Computed values

crystal & space group & functional & bulk modulus B [GPa] \\
\hline
orthorhombic K$_{2}$NaInBi$_{2}$ & Ibam, no. 72 & r2SCAN+rVV10 & 19 \\
monoclinic LiMgGeSi$_{2}$N$_{5}$ & P2$_{1}$, no. 4 & r2SCAN meta-GGA & 170 \\
monoclinic Zn$_{2}$HfSnN$_{4}$ & Pc, no. 7 & r2SCAN meta-GGA & 153 \\
In4Se3 & Pnnm & r2SCAN+rVV10 & 34 \\
rhombohedral ordered Ge$_{0.25}$Si$_{0.75}$ & R$\bar{3}$m, no. 166 & r2SCAN meta-GGA & 91 \\
TbMo5ReSe2S6 & P1, triclinic & r2SCAN meta-GGA & 84 \\
Cu3In & Pmmn & r2SCAN+rVV10 & 131 \\
orthorhombic NaRuO$_{3}$ & Cmcm, no. 63 & r2SCAN meta-GGA & 99 \\
orthorhombic rubidium metatitanate & Cmce, no. 64 & r2SCAN+U & 35 \\
monoclinic BaPbV$_{2}$O$_{7}$ & P2$_{1}$/c, no. 14 & r2SCAN+rVV10 & 46 \\
cubic Ca$_{3}$MgTe$_{4}$ & Pm$\bar{3}$m, no. 221 & r2SCAN+rVV10 & 43 \\
rhombohedral Mg$_{2}$Mo$_{3}$O$_{8}$ & R3m, no. 160 & r2SCAN meta-GGA & 159 \\
MgAl10O16 & R3m & r2SCAN meta-GGA & 208 \\
Rb5Cu5O8(O2)2 & C2/m & r2SCAN+U & 19 \\
triclinic ordered Sr$_{0.5}$Ca$_{0.5}$Ta$_{1.5}$Nb$_{0.5}$Si$_{4}$O$_{14}$ & P1, no. 1 & r2SCAN meta-GGA & 30 \\
triclinic Tl$_{3}$MnO$_{3}$ & P$\bar{1}$, no. 2 & r2SCAN+U & 16 \\